DFT results

Task: estimate the scalar-relativistic r2SCAN result for an isolated neutral Cl–Mo atom pair (energetically most favorable electronic state identified).
Answer: highest occupied orbital energy (1.2 Å apart) -3.98 eV, highest occupied orbital energy (1.3 Å apart) -3.90 eV, highest occupied orbital energy (1.4 Å apart) -3.96 eV, highest occupied orbital energy (1.5 Å apart) -3.94 eV, highest occupied orbital energy (1.6 Å apart) -3.99 eV and highest occupied orbital energy (1.8 Å apart) -4.29 eV

Task: estimate the scalar-relativistic r2SCAN result for an isolated neutral Ti–As atom pair (energetically most favorable electronic state identified).
Answer: highest occupied orbital energy (0.6 Å apart) -4.01 eV, highest occupied orbital energy (0.7 Å apart) -4.16 eV, highest occupied orbital energy (0.8 Å apart) -4.53 eV, highest occupied orbital energy (0.9 Å apart) -3.05 eV, highest occupied orbital energy (1 Å apart) -3.57 eV and highest occupied orbital energy (1.1 Å apart) -3.68 eV

Task: estimate the scalar-relativistic r2SCAN result for an isolated neutral Ar–Sb atom pair (energetically most favorable electronic state identified).
Answer: highest occupied orbital energy (0.25 Å apart) -2.07 eV, highest occupied orbital energy (0.3 Å apart) -2.30 eV, highest occupied orbital energy (0.35 Å apart) -2.53 eV, highest occupied orbital energy (0.4 Å apart) -2.32 eV, highest occupied orbital energy (0.45 Å apart) -2.14 eV and highest occupied orbital energy (0.5 Å apart) -3.15 eV

Task: estimate the scalar-relativistic r2SCAN result for an isolated neutral Co–Br atom pair (energetically most favorable electronic state identified).
Answer: highest occupied orbital energy (1.2 Å apart) -5.68 eV, highest occupied orbital energy (1.3 Å apart) -4.98 eV, highest occupied orbital energy (1.4 Å apart) -4.52 eV, highest occupied orbital energy (1.5 Å apart) -4.23 eV, highest occupied orbital energy (1.6 Å apart) -4.67 eV and highest occupied orbital energy (1.8 Å apart) -4.66 eV

Task: estimate the scalar-relativistic r2SCAN result for an isolated neutral Ru–Bi atom pair (energetically most favorable electronic state identified).
Answer: highest occupied orbital energy (0.9 Å apart) -4.20 eV, highest occupied orbital energy (1 Å apart) -5.24 eV, highest occupied orbital energy (1.1 Å apart) -5.41 eV, highest occupied orbital energy (1.2 Å apart) -4.98 eV, highest occupied orbital energy (1.3 Å apart) -4.47 eV and highest occupied orbital energy (1.4 Å apart) -3.88 eV

Task: estimate the scalar-relativistic r2SCAN result for an isolated neutral Rh–Pb atom pair (energetically most favorable electronic state identified).
Answer: highest occupied orbital energy (0.4 Å apart) -5.16 eV, highest occupied orbital energy (0.45 Å apart) -4.65 eV, highest occupied orbital energy (0.5 Å apart) -5.15 eV, highest occupied orbital energy (0.6 Å apart) -3.49 eV, highest occupied orbital energy (0.7 Å apart) -2.40 eV and highest occupied orbital energy (0.8 Å apart) -3.23 eV

Q: What does scalar-relativistic r2SCAN give for an isolated neutral Zn–Ga atom pair (energetically most favorable electronic state identified)?
A: The highest occupied orbital energy (0.6 Å apart) is -5.45 eV, the highest occupied orbital energy (0.7 Å apart) is -7.27 eV, the highest occupied orbital energy (0.8 Å apart) is -7.00 eV, the highest occupied orbital energy (0.9 Å apart) is -5.21 eV, the highest occupied orbital energy (1 Å apart) is -5.76 eV and the highest occupied orbital energy (1.1 Å apart) is -5.66 eV.

Q: What does scalar-relativistic r2SCAN give for an isolated neutral He–Ga atom pair (energetically most favorable electronic state identified)?
A: The highest occupied orbital energy (0.7 Å apart) is -4.44 eV, the highest occupied orbital energy (0.8 Å apart) is -4.19 eV, the highest occupied orbital energy (0.9 Å apart) is -4.01 eV, the highest occupied orbital energy (1 Å apart) is -3.85 eV, the highest occupied orbital energy (1.1 Å apart) is -3.71 eV and the highest occupied orbital energy (1.2 Å apart) is -3.59 eV.

Task: estimate the scalar-relativistic r2SCAN result for an isolated neutral Na–Os atom pair (energetically most favorable electronic state identified).
Answer: highest occupied orbital energy (2 Å apart) -3.97 eV, highest occupied orbital energy (2.2 Å apart) -3.64 eV and highest occupied orbital energy (2.4 Å apart) -3.37 eV

Task: estimate the scalar-relativistic r2SCAN result for an isolated pair of neutral V and Y atoms (lowest electronic state found).
Answer: highest occupied orbital energy (0.25 Å apart) -4.09 eV, highest occupied orbital energy (0.3 Å apart) -5.17 eV, highest occupied orbital energy (0.35 Å apart) -4.05 eV, highest occupied orbital energy (0.4 Å apart) -4.88 eV, highest occupied orbital energy (0.45 Å apart) -4.10 eV and highest occupied orbital energy (0.5 Å apart) -4.62 eV

Task: estimate the scalar-relativistic r2SCAN result for an isolated neutral K–Br atom pair (energetically most favorable electronic state identified).
Answer: highest occupied orbital energy (0.2 Å apart) -5.44 eV, highest occupied orbital energy (0.25 Å apart) -6.02 eV, highest occupied orbital energy (0.3 Å apart) -5.54 eV, highest occupied orbital energy (0.35 Å apart) -5.57 eV, highest occupied orbital energy (0.4 Å apart) -5.23 eV and highest occupied orbital energy (0.45 Å apart) -4.62 eV

Q: What does scalar-relativistic r2SCAN give for an isolated pair of neutral Cr and As atoms (lowest electronic state found)?
A: The highest occupied orbital energy (0.6 Å apart) is -4.40 eV, the highest occupied orbital energy (0.7 Å apart) is -4.14 eV, the highest occupied orbital energy (0.8 Å apart) is -3.80 eV, the highest occupied orbital energy (0.9 Å apart) is -3.70 eV, the highest occupied orbital energy (1 Å apart) is -3.79 eV and the highest occupied orbital energy (1.1 Å apart) is -3.64 eV.